DFT results

1. clean (110) InP, reaction Si2H6(g) → SiH3* + SiH3* (dissociative adsorption; SiH3 goes to the In atom and SiH3 to the P atom) at two top atoms that surface each other across a trough (bare In and bare P), calculated in a cell of 1.47 square nanometers: r²SCAN+rVV10 (remark: not checked against measurements) adsorption energy before reaction (negative if bound) -0.63 eV, reaction energy (from the separated reactants to the product) -0.64 eV
2. conversion of H2O and GeCl(OH)2(OGeH3) to GeH3(OH) and GeCl(OH)3 in an aqueous medium, solutes in molecular (undissociated) form, 1 M in pure water, implicit solvation only: ωB97M-V/C-PCM//B3LYP-D4 (remark: checked against only a few measurements) Gibbs energy of reaction at 25 °C 0.4 kJ/mol
3. amorphous InGaZnO4 of low density (5.24 g/cm³), In atom (with a share of the trapped electrons; neighbours O at 2.06, 2.11 and 2.13 Å; nearest metal In at 2.86 Å; 5.0 Å from the defect) at interstitial H (charge -1; as a hydroxyl; nearest metals Zn at 2.4 Å, In at 2.6 Å, In at 3.0 Å, Ga at 3.2 Å and Ga at 3.2 Å): r²SCAN ΔSCF (remark: not checked against measurements; a learned potential made the glass; metals trap two of the electrons, and in HSE06 such forms are almost never as stable as charge +1; includes a lasting rearrangement of the glass; without the cell's charged background, about 0.2 eV higher per unit of positive charge) core-level In 3d binding-energy shift (relative to its element's mean in the defect-free film) -0.06 eV
4. amorphous oxide of In and Zn in the atomic ratio 1:5, O atom (bonded to 1 In and 3 Zn at 1.94 to 2.20 Å), non-defective cell, melt-quench realization 2: r²SCAN with semicore states (remark: such values missed their lab check; a learned potential made the glass; the sign means little, as η is near 1) quadrupole coupling C_Q of ¹⁷O 1.79 MHz